Calculated properties

LDA run on Al1 Co2 W1 in P4/mmm finished: min. optical phonon freq. at Γ (imag. as negative) = 158.7 cm-1
PET-MAD-S 1.6 (machine-learned potential) run on Pb3 Sn1 Te4 in C2/m finished: min. optical phonon freq. at Γ (imag. as negative) = 28.84 cm-1